gas-phase ligand exchange Ru(C2H5)Cp(CO)2 + Si2H6 → RuHCp(CO)2 + CH3CH2SiH2SiH3 by transition-state theory with Eckart tunneling on r2SCAN-D4//ωB97X-D3(BJ) (remark: not checked against measurements; part of the path wasn't followed, so the barrier may be higher) → log10 of the rate constant in cm³ molecule⁻¹ s⁻¹ (100 °C, high-pressure limit) -37.8, log10 of the rate constant in cm³ molecule⁻¹ s⁻¹ (200 °C, high-pressure limit) -33.0, log10 of the rate constant in cm³ molecule⁻¹ s⁻¹ (300 °C, high-pressure limit) -29.8, log10 of the rate constant in cm³ molecule⁻¹ s⁻¹ (400 °C, high-pressure limit) -27.5
gas-phase reaction Ru(C2H5)Cp(CO)2 + SiCl(OSiH3)3 → RuCpCl(CO)2 + Si(OSiH3)3(CH2CH3), second reactant: a molecular model of a chloride; surface modeled: silica by transition-state theory with Eckart tunneling on ωB97M-V//ωB97X-D3(BJ) (remark: not checked against measurements) → log10 of the rate constant in cm³ molecule⁻¹ s⁻¹ (100 °C, high-pressure limit) -41.5, log10 of the rate constant in cm³ molecule⁻¹ s⁻¹ (200 °C, high-pressure limit) -36.5, log10 of the rate constant in cm³ molecule⁻¹ s⁻¹ (300 °C, high-pressure limit) -33.2, log10 of the rate constant in cm³ molecule⁻¹ s⁻¹ (400 °C, high-pressure limit) -30.8
reaction Ga(C2H5)3(g) + SiH4(g) → Ga(C2H5)2(SiH3)(g) + C2H6(g) by transition-state theory with Eckart tunneling on PW6B95-D3(BJ)//ωB97X-D3(BJ) (remark: not checked against measurements) → log10 of the rate constant in cm³ molecule⁻¹ s⁻¹ (100 °C, high-pressure limit) -30.4, log10 of the rate constant in cm³ molecule⁻¹ s⁻¹ (200 °C, high-pressure limit) -26.8, log10 of the rate constant in cm³ molecule⁻¹ s⁻¹ (300 °C, high-pressure limit) -24.4, log10 of the rate constant in cm³ molecule⁻¹ s⁻¹ (400 °C, high-pressure limit) -22.7
the gas-phase oxidative addition Ru(C2H5)Cp(CO) + H2 → RuH2(C2H5)Cp(CO) by transition-state theory with Eckart tunneling on PBE0-D3(BJ)//ωB97X-D3(BJ) (remark: the same calculation in ωB97M-V missed its lab check on rates; part of the path wasn't followed, so the barrier may be higher; a lower saddle may exist; one step's saddle wasn't found in DFT; may be far slower at low pressure) → log10 of the rate constant in cm³ molecule⁻¹ s⁻¹ (100 °C, high-pressure limit) -18.6, log10 of the rate constant in cm³ molecule⁻¹ s⁻¹ (200 °C, high-pressure limit) -16.8, log10 of the rate constant in cm³ molecule⁻¹ s⁻¹ (300 °C, high-pressure limit) -15.5, log10 of the rate constant in cm³ molecule⁻¹ s⁻¹ (400 °C, high-pressure limit) -14.6
the gas-phase reaction Si(OCH3)3(CH2CH2CH3) + HOSiH2OSiH2OH → Si(OCH3)2(CH2CH2CH3)(OSiH2OSiH2OH) + CH3OH, second reactant: a molecular model of a pair of neighbouring silanols; surface modeled: silica by transition-state theory with Eckart tunneling on ωB97M-V//ωB97X-D3(BJ) (remark: not checked against measurements; a proton relay through the neighboring OH wasn't searched, and can be far lower) → log10 of the rate constant in cm³ molecule⁻¹ s⁻¹ (100 °C, high-pressure limit) -25.4, log10 of the rate constant in cm³ molecule⁻¹ s⁻¹ (200 °C, high-pressure limit) -23.7, log10 of the rate constant in cm³ molecule⁻¹ s⁻¹ (300 °C, high-pressure limit) -22.6, log10 of the rate constant in cm³ molecule⁻¹ s⁻¹ (400 °C, high-pressure limit) -21.8
reaction SiH2Cl2(g) + Si2H6(g) → SiH3SiH2Cl(g) + SiH3Cl(g) by transition-state theory with Eckart tunneling on CCSD(T)//ωB97X-D3(BJ) (remark: not checked against measurements) → log10 of the rate constant in cm³ molecule⁻¹ s⁻¹ (100 °C, high-pressure limit) -49.4, log10 of the rate constant in cm³ molecule⁻¹ s⁻¹ (200 °C, high-pressure limit) -42.0, log10 of the rate constant in cm³ molecule⁻¹ s⁻¹ (300 °C, high-pressure limit) -37.1, log10 of the rate constant in cm³ molecule⁻¹ s⁻¹ (400 °C, high-pressure limit) -33.7
gas-phase reaction Al(CH3CH(CH3)O)(CH3)2 + HOSiH2OSiH2OH → Al(OSiH2OSiH2OH)(CH3CH(CH3)O)(CH3) + CH4, path: direct proton transfer from the second OH; second reactant: a molecular model of a pair of neighbouring silanols; surface modeled: silica by transition-state theory with Eckart tunneling on PW6B95-D3(BJ)//ωB97X-D3(BJ) (remark: not checked against measurements; overstated, as the saddle lies below the reactants) → log10 of the rate constant in cm³ molecule⁻¹ s⁻¹ (100 °C, high-pressure limit) -11.2, log10 of the rate constant in cm³ molecule⁻¹ s⁻¹ (200 °C, high-pressure limit) -12.5, log10 of the rate constant in cm³ molecule⁻¹ s⁻¹ (300 °C, high-pressure limit) -13.4, log10 of the rate constant in cm³ molecule⁻¹ s⁻¹ (400 °C, high-pressure limit) -14.0
gas-phase oxidative addition Ru(acac)2(CO) + NH3 → RuH(acac)2(NH2)(CO), acac: acetylacetonate by transition-state theory with Eckart tunneling on r2SCAN-D4//ωB97X-D3(BJ) (remark: the same calculation in ωB97M-V missed its lab check on rates; may be far slower at low pressure; the pair may be trapped as a complex) → log10 of the rate constant in cm³ molecule⁻¹ s⁻¹ (100 °C, high-pressure limit) -37.9, log10 of the rate constant in cm³ molecule⁻¹ s⁻¹ (200 °C, high-pressure limit) -32.7, log10 of the rate constant in cm³ molecule⁻¹ s⁻¹ (300 °C, high-pressure limit) -29.3, log10 of the rate constant in cm³ molecule⁻¹ s⁻¹ (400 °C, high-pressure limit) -26.8
gas-phase silylation ScCp3 + SiH4 → Sc(SiH3)Cp2 + CpH by transition-state theory with Eckart tunneling on r2SCAN-D4//ωB97X-D3(BJ) (remark: not checked against measurements) → log10 of the rate constant in cm³ molecule⁻¹ s⁻¹ (100 °C, high-pressure limit) -24.4, log10 of the rate constant in cm³ molecule⁻¹ s⁻¹ (200 °C, high-pressure limit) -22.0, log10 of the rate constant in cm³ molecule⁻¹ s⁻¹ (300 °C, high-pressure limit) -20.4, log10 of the rate constant in cm³ molecule⁻¹ s⁻¹ (400 °C, high-pressure limit) -19.3
gas-phase formation of BCl2I and SiH2ClI from BCl3 and SiH2I2 via ligand exchange by transition-state theory with Eckart tunneling on PBE0-D3(BJ)//ωB97X-D3(BJ) (remark: not checked against measurements) → log10 of the rate constant in cm³ molecule⁻¹ s⁻¹ (100 °C, high-pressure limit) -30.5, log10 of the rate constant in cm³ molecule⁻¹ s⁻¹ (200 °C, high-pressure limit) -27.2, log10 of the rate constant in cm³ molecule⁻¹ s⁻¹ (300 °C, high-pressure limit) -25.0, log10 of the rate constant in cm³ molecule⁻¹ s⁻¹ (400 °C, high-pressure limit) -23.4
oxidative addition Ir(CH2CHCH2)(CO)2(g) + NH3(g) → IrH(CH2CHCH2)(NH2)(CO)2(g) by transition-state theory with Eckart tunneling on r2SCAN-D4//ωB97X-D3(BJ) (remark: the same calculation in ωB97M-V missed its lab check on rates; may be far slower at low pressure) → log10 of the rate constant in cm³ molecule⁻¹ s⁻¹ (100 °C, high-pressure limit) -30.6, log10 of the rate constant in cm³ molecule⁻¹ s⁻¹ (200 °C, high-pressure limit) -27.0, log10 of the rate constant in cm³ molecule⁻¹ s⁻¹ (300 °C, high-pressure limit) -24.6, log10 of the rate constant in cm³ molecule⁻¹ s⁻¹ (400 °C, high-pressure limit) -22.9
gas-phase formation of HfClF3 and SiH2ClF from HfF4 and SiH2Cl2 via ligand exchange by transition-state theory with Eckart tunneling on r2SCAN-D4//ωB97X-D3(BJ) (remark: not checked against measurements) → log10 of the rate constant in cm³ molecule⁻¹ s⁻¹ (100 °C, high-pressure limit) -18.1, log10 of the rate constant in cm³ molecule⁻¹ s⁻¹ (200 °C, high-pressure limit) -17.3, log10 of the rate constant in cm³ molecule⁻¹ s⁻¹ (300 °C, high-pressure limit) -16.8, log10 of the rate constant in cm³ molecule⁻¹ s⁻¹ (400 °C, high-pressure limit) -16.3